Calculated properties

formula & symmetry & theory & remark & result \\
\hline
AgIn2AsSe2 & No. 119 & PET-OMAD-S (machine-learned potential) & - & shear modulus (Hill average) 17.25 GPa; Young's modulus (Hill average) 46.57 GPa; elastic constant C11 80.34 GPa; elastic constant C12 31.28 GPa; elastic constant C13 44.28 GPa; elastic constant C33 65.05 GPa \\
NbRuPtPd & No. 47 & PET-MAD-S 1.6 (machine-learned potential) & - & shear modulus (Hill average) 114.2 GPa; Young's modulus (Hill average) 291.0 GPa; Poisson's ratio (Hill average) 0.274; longitudinal speed of sound in a polycrystal 5.185 km/s; transverse speed of sound in a polycrystal 2.891 km/s; elastic Debye temperature 388.1 K \\
CaZnO2 & P4/mmm & HSE06 & - & shear modulus (Hill average) 51.77 GPa; Young's modulus (Hill average) 135.9 GPa; elastic constant C11 264.9 GPa; elastic constant C12 200.9 GPa; elastic constant C13 12.25 GPa; elastic constant C33 192.9 GPa \\
WNbRuCu & No. 10 & MACE-MPA-0 (machine-learned potential) & - & shear modulus (Hill average) 61.71 GPa; Young's modulus (Hill average) 170.6 GPa; Poisson's ratio (Hill average) 0.382; longitudinal speed of sound in a polycrystal 5.155 km/s; transverse speed of sound in a polycrystal 2.251 km/s; elastic Debye temperature 306.6 K \\
Bi2SSeTe & No. 11 & LDA & - & shear modulus (Hill average) 21.66 GPa; Young's modulus (Hill average) 54.06 GPa; Poisson's ratio (Hill average) 0.248 \\
MgZr3O & No. 221 & MACE-MPA-0 (machine-learned potential) & - & shear modulus (Hill average) 59.46 GPa; Young's modulus (Hill average) 152.6 GPa; elastic constant C11 189.8 GPa; elastic constant C12 81.18 GPa; elastic constant C44 63.16 GPa; Poisson's ratio (Hill average) 0.283 \\
ZrAlSb2 & No. 38 & PET-OMat-S (machine-learned potential) & - & shear modulus (Hill average) 36.66 GPa; Young's modulus (Hill average) 94.73 GPa; Poisson's ratio (Hill average) 0.292; longitudinal speed of sound in a polycrystal 4.383 km/s; transverse speed of sound in a polycrystal 2.376 km/s; elastic Debye temperature 277.1 K \\
NaSbN2 & No. 166 & PBEsol & - & shear modulus (Hill average) 75.52 GPa; Young's modulus (Hill average) 184.2 GPa; elastic constant C11 311.5 GPa; elastic constant C12 72.90 GPa; elastic constant C13 28.69 GPa \\
Ta2Ga5Co & C222 & MACE-MPA-0 (machine-learned potential) & - & shear modulus (Hill average) 60.79 GPa; Young's modulus (Hill average) 161.3 GPa; highest zone-centre vibration of the computed cell 227.9 cm⁻¹; energy of mixing from TaCo3 and TaGa3 in the I4/mmm structure 29.78 meV/atom; Poisson's ratio (Hill average) 0.326; longitudinal speed of sound in a polycrystal 4.728 km/s \\
Ti2TaNbN4 & No. 156 & SevenNet-l3i5 (machine-learned potential) & - & shear modulus (Hill average) 36.22 GPa; Young's modulus (Hill average) 102.7 GPa; elastic constant C11 248.1 GPa; elastic constant C12 160.4 GPa; elastic constant C13 198.4 GPa; elastic constant C33 260.0 GPa \\
PdAuAgIn & No. 131 & SevenNet-0 (machine-learned potential) & - & shear modulus (Hill average) 15.98 GPa; Young's modulus (Hill average) 45.80 GPa; elastic constant C11 131.7 GPa; elastic constant C12 105.3 GPa; elastic constant C13 106.1 GPa; elastic constant C33 132.0 GPa \\
Ta4WMoAg2 & No. 38 & PET-OMAD-S (machine-learned potential) & - & shear modulus (Hill average) 55.83 GPa; Young's modulus (Hill average) 153.3 GPa; Poisson's ratio (Hill average) 0.373; longitudinal speed of sound in a polycrystal 4.286 km/s; transverse speed of sound in a polycrystal 1.929 km/s; elastic Debye temperature 252.6 K \\
Y2RhSi & Amm2 & MACE-MPA-0 (machine-learned potential) & - & shear modulus (Hill average) 29.59 GPa; Young's modulus (Hill average) 79.33 GPa; Poisson's ratio (Hill average) 0.341; longitudinal speed of sound in a polycrystal 4.598 km/s; transverse speed of sound in a polycrystal 2.261 km/s; elastic Debye temperature 269.2 K \\
In3NPAs & No. 156 & SevenNet-0 (machine-learned potential) & - & shear modulus (Hill average) 18.26 GPa; Young's modulus (Hill average) 49.71 GPa; elastic constant C11 93.15 GPa; elastic constant C12 53.43 GPa; elastic constant C13 37.46 GPa; elastic constant C33 95.95 GPa \\
Cd5ZnSe3STe2 & No. 8 & PET-MAD-S 1.6+D3(BJ) (machine-learned potential) & - & shear modulus (Hill average) 15.40 GPa; Young's modulus (Hill average) 41.82 GPa; highest zone-centre vibration of the computed cell 263.7 cm⁻¹; energy of mixing from Cd5ZnSe4Te2 and Cd5ZnS4Te2 in the Cm structure 1.218 meV/atom; Poisson's ratio (Hill average) 0.358; longitudinal speed of sound in a polycrystal 3.539 km/s \\
LiGaSn2O6 & No. 146 & SevenNet-0+D3(BJ) (machine-learned potential) & - & shear modulus (Hill average) 71.41 GPa; Young's modulus (Hill average) 183.6 GPa; elastic constant C11 255.5 GPa; elastic constant C12 111.8 GPa; elastic constant C13 87.89 GPa; elastic constant C33 211.0 GPa \\
Zn2In3 & No. 164 & MACE-MPA-0 (machine-learned potential) & doubtful: it relaxed to a cell whose proportions differ from the given one's by over 8% & shear modulus (Hill average) 2.51 GPa; Young's modulus (Hill average) 7.35 GPa; elastic constant C11 41.87 GPa; elastic constant C12 36.07 GPa; elastic constant C13 32.88 GPa; elastic constant C33 41.26 GPa \\
Al3AsSb2 & No. 119 & PET-OMAD-S+D3(BJ) (machine-learned potential) & - & shear modulus (Hill average) 30.24 GPa; Young's modulus (Hill average) 77.72 GPa; elastic constant C11 107.0 GPa; elastic constant C12 27.63 GPa; elastic constant C13 46.69 GPa; elastic constant C33 86.17 GPa \\
KBaSb & No. 216 & PET-OMat-S+D3(BJ) (machine-learned potential) & - & shear modulus (Hill average) 6.73 GPa; Young's modulus (Hill average) 17.95 GPa; elastic constant C11 29.57 GPa; elastic constant C12 12.20 GPa; elastic constant C44 5.67 GPa; Poisson's ratio (Hill average) 0.334 \\
ScNi4Ga & No. 216 & SevenNet-0 (machine-learned potential) & - & shear modulus (Hill average) 44.53 GPa; Young's modulus (Hill average) 122.4 GPa; elastic constant C11 201.6 GPa; elastic constant C12 142.4 GPa; elastic constant C44 58.62 GPa; Poisson's ratio (Hill average) 0.374 \\
SrAg2GeS2Se2 & C2 & PET-OMat-S (machine-learned potential) & - & shear modulus (Hill average) 12.40 GPa; Young's modulus (Hill average) 33.06 GPa; Poisson's ratio (Hill average) 0.333; longitudinal speed of sound in a polycrystal 3.155 km/s; transverse speed of sound in a polycrystal 1.577 km/s; elastic Debye temperature 180.4 K \\
Ca2ThTe3S & No. 38 & SevenNet-0 (machine-learned potential) & - & shear modulus (Hill average) 14.80 GPa; Young's modulus (Hill average) 37.39 GPa; highest zone-centre vibration of the computed cell 215.1 cm⁻¹; energy of mixing from Ca2ThTe4 and Ca2ThS4 in the Cmmm structure 3.790 meV/atom; Poisson's ratio (Hill average) 0.263; longitudinal speed of sound in a polycrystal 3.068 km/s \\
CuAgSiSe3 & No. 4 & B3LYP & - & shear modulus (Hill average) 21.42 GPa; Young's modulus (Hill average) 55.98 GPa; highest zone-centre vibration of the computed cell 427.7 cm⁻¹; Poisson's ratio (Hill average) 0.307; longitudinal speed of sound in a polycrystal 3.931 km/s; transverse speed of sound in a polycrystal 2.075 km/s \\
Mg2CdZn2Se5 & I-4m2 & MACE-MPA-0 (machine-learned potential) & - & shear modulus (Hill average) 18.65 GPa; Young's modulus (Hill average) 49.49 GPa; elastic constant C11 79.28 GPa; elastic constant C12 22.41 GPa; elastic constant C13 40.58 GPa; elastic constant C33 63.07 GPa \\